Calculated properties

| crystal | space group | system | functional | remark | result | observed |
|---|---|---|---|---|---|---|
| RbBaSrO6I | R3 | - | DFT-r2SCAN | - | lattice parameter a 6.051 Å; c-axis lattice parameter 17.38 Å; D_calc 4.819 g/cc; mean NN distance 2.124 Å | - |
| Zn2FeH6 | Fm-3m | - | DFT-r2SCAN | - | CBM effective mass 0.78 mₑ | - |
| Hg2SnPbAs4 | I-42m | - | DFT-HSE06 | without LO-TO splitting | highest optical phonon frequency at Γ 220 cm⁻¹ | - |
| monoclinic Pt3SnSe8 | C2/m | - | DFT (LDA) | - | average DOS within approximately ±0.4 eV of the Fermi level 0.171 states/eV per atom | - |
| CaLuRh2 | Cmmm | - | r²SCAN+D3(BJ)-ATM | - | average DOS within approximately ±0.4 eV of the Fermi level 0.342 states/eV per atom | - |
| Pb5S3Se2 | R-3m | -4.5% uniaxial strain along [0001] | DFT-r2SCAN | - | mean transverse normal strain 1.594 % | - |
| tetragonal Zn2HgCdS4 | I-4 | - | DFT-PBEsol | - | mean atomic volume 21.9 Å3/atom | - |
| monoclinic SnAu2MgSe3Te | Cm | - | sX-LDA | - | computed smallest valence-to-conduction band gap at the same k-point 0.228 eV | - |
| rhombohedral Cd3Mg2SSe4 | R3m | - | vdW-DF2 | - | mean atomic volume 29.5 Å3/atom | - |
| gamma-Si3N4 | - | +3% biaxial strain in the (111) plane, other dimensions held | rev-vdW-DF2 | - | computed smallest valence-to-conduction band gap at the same k-point 2.767 eV | unstrained Si3N4 (c (cubic), Fd-3m): band gap 4.8 eV |
| hexagonal Co3ScB2 | P6/mmm | +1% uniaxial strain along [11-20] | DFT (LDA) | - | computed energy gap 0.00 eV | - |
| monoclinic GaCsS2 | C2 | on the lattice of CsGaSe2 | TASK | - | computed energy gap 4.68 eV | - |
| CoCu2In | P4/mmm | on the lattice of PdCu2In | HSEsol | - | magnetic moment 0.49 μB/atom | - |
| CaInGeH | P3m1 | - | vdW-DF3-opt2 | - | formation energy -0.35 eV atom⁻¹ | - |
| rhombohedral BAlNAs | R3m | - | DFT-PBEsol | - | formation energy -0.22 eV atom⁻¹ | - |
| orthorhombic HRhSe2 | Pmn21 | - | HSE12 | - | computed energy gap 1.02 eV | - |